DFT results

MgHgZnS<sub>3</sub> (space group P3m1, #156), Ag-on-Hg substitution (Ag<sub>Hg</sub>) (site 2 of 2), sublattice concentration 1/6 by DFT (r2SCAN) (remark: doubtful: the moment doesn't fit the electron count, so bands are partly filled on this k-mesh) → computed largest gap near E<sub>F</sub> 1.198 eV, computed ε(lowest unoccupied) − ε(highest occupied) 0.000 eV
MgZn<sub>3</sub>O<sub>4</sub> (space group P2<sub>1</sub>/m, #11), neutral Zn monovacancy (V<sub>Zn</sub>) (site 1 of 3), supercell of 32 atoms by DFT (r2SCAN) → total spin moment per cell 2 μ_B, maximum atom-resolved spin moment 0.210 μ_B
TaNb<sub>3</sub>Mo<sub>4</sub> (space group P2/m, #10) by r²SCAN+SOC → mean atomic volume 17 Å³/atom
InAl<sub>3</sub>Te<sub>4</sub> (space group P6<sub>3</sub>mc, #186), Bi-on-Te substitution (Bi<sub>Te</sub>) (site 1 of 4), sublattice concentration 1/24 by HSE06+D3(BJ) (remark: doubtful) → computed largest gap near E<sub>F</sub> 0.678 eV, total spin moment per cell 0.500 μ_B, maximum atom-resolved spin moment 0.132 μ_B